Simulation summary

formula, functional, remark, result
one Mg atom on substrate-free monolayer 1H-MoSe2 with a Mo-centred vacancy including three of its first-shell Se atoms (cut from the top face), RPBE on r2SCAN+rVV10 geometries, not checked against measurements; leaving the opening costs more, "penetration barrier from above, relative to the landing site 0.31 eV; energy barrier for penetration through the sheet from below, measured from the landing site 0.02 eV"
"one B atom on free-standing monolayer 1H-WSe2 with two Se vacancies, one in each face and as close as they can be", rev-vdW-DF2 on r2SCAN+rVV10 geometries, "r2SCAN+rVV10 missed the one such barrier measured; bonds of the sheet break open; only between two bound sites, not for getting free; leaving the opening costs more; partly strain, at r2SCAN+rVV10's lattice constant", permeation barrier across the sheet relative to the landing site 0.51 eV
"one Zr atom on free-standing monolayer h-BN with a 21.8° tilt boundary of pentagons and heptagons, with N-N bonds", HSE06+rVV10 on r2SCAN+rVV10 geometries, "not checked against measurements; a trap on the path costs more to leave; from below, a trap on the path costs more to leave; the highest hop lies on one face, not in the crossing; assumes that the spin changes freely", "penetration barrier from above, relative to the landing site 0.72 eV; energy barrier for penetration through the sheet from below, measured from the landing site 0.76 eV"
"single S atom + free-standing monolayer h-BN with a 6-atom, one-ring pore and 6 rim atoms each terminated by one H", RPBE-D3(0) on r2SCAN+rVV10 geometries, "r2SCAN+rVV10 missed the one such barrier measured; bonds of the sheet break open; the atom probably desorbs more easily than it passes; partly strain, at r2SCAN+rVV10's lattice constant", permeation barrier across the sheet relative to the landing site 1.78 eV